r2SCAN with spin–orbit coupling predicts that electrons in AgVF6 [P42/mcm] (remark: The undoped crystal's own electrons and holes change the coefficient by 10 μV/K or more up to 10¹⁹ per cm³ at 900 K, and the second set's often at heavier doping and lower temperature too. Those values, of which some even have their sign reversed, hang on the gap, and on giving electrons and holes the same relaxation time. r2SCAN usually makes a gap too narrow. HSE06 gives these bands a gap of 2.40 eV; The electrons are so heavy that they may hop rather than move in bands, which the calculation assumes) has a Seebeck coefficient at 600 K (doping 1e+18 per cm³) of -890 μV/K, a Seebeck coefficient at 600 K (doping 1e+19 per cm³) of -700 μV/K, a Seebeck coefficient at 600 K (doping 1e+20 per cm³) of -502 μV/K and a Seebeck coefficient at 600 K (doping 1e+21 per cm³) of -303 μV/K.
HSE06 with spin–orbit coupling gives electron transport in ordered InAs0.25P0.75 [P-43m, no. 215] a Seebeck coefficient at 600 K (doping 1e+18 per cm³) of -257 μV/K and a Seebeck coefficient at 600 K (doping 1e+19 per cm³) of -101 μV/K.